Simulation summary

Compound & Symmetry & Functional & Density [g/cm³] & Mean distance to the nearest neighbour [Å] & Lattice constant a [Å] & Lattice constant b [Å] & Lattice constant c [Å] & Β of the conventional cell [°] \\
\hline
Zr$_2$Pt$_2$Se$_5$Te$_3$ & Pm & rev-vdW-DF2 & 7.587 & 2.621 & 6.242 & 3.826 & 12.41 & 94.25 \\